Calculated properties

Crystal	Symmetry	System	Functional	Remark	Substitution energy [eV]
ilmenite-type ZnGeO3	R-3	Sn substituting for Zn, 1 in 8	HSE	-	3.16
orthorhombic InCu3Ga4O8	No. 25	Pb_Ga (site 1 of 2), substitution level 1/8	r²SCAN+SOC	-	5.07
tetragonal ZrTi2Al5	No. 139	Ge_Al (next to 8 Al and 4 Zr), substitution level 1/25	vdW-DF-C09	doubtful: it includes the strain energy of another functional's geometry	0.02
MgZnGa6	P4/mmm	Si substituting for Ga (next to 8 Ga, 2 Mg and 2 Zn), 1 in 24	HSE	-	0.76
hexagonal Ta2Se3Te	No. 187	Cl_Se (site 3 of 3), substitution level 1/18	SOGGA	doubtful: it includes the strain energy of another functional's geometry	-0.77
cubic Hf2Ru6B	No. 225	C_B, substitution level 1/4	HSE	-	0.24
cubic Ti6PtSn	No. 200	Au_Pt, substitution level 1/4	HSE	-	1.44
tetragonal NbRh5Si	No. 123	Au_Rh (11-fold site), substitution level 1/20	r²SCAN	-	0.56
A15 trimolybdenum silicide	-	Zn_Mo, substitution level 1/24	r²SCAN	-	1.86
pyrite platinum pernitride	-	Pb_Pt, substitution level 1/16	HSE	doubtful: it includes the strain energy of another functional's geometry	3.36
D022 NbPd3	-	Sr_Nb, substitution level 1/9	r²SCAN	-	0.66
AgInTe2	I-42d	Au substituting for Ag, 1 in 8	r²SCAN	-	0.33